1. intermediate minimum on the potential energy surface for the gas-phase ligand exchange AlCl3 + AlH3 → AlHCl2 + AlH2Cl, S = 0, new bonds formed and old bonds not yet broken: PW6B95-D3(BJ)//ωB97X-D3(BJ) (remark: not checked against measurements) enthalpy at 298 K with respect to the infinitely separated reactants -141.2 kJ mol⁻¹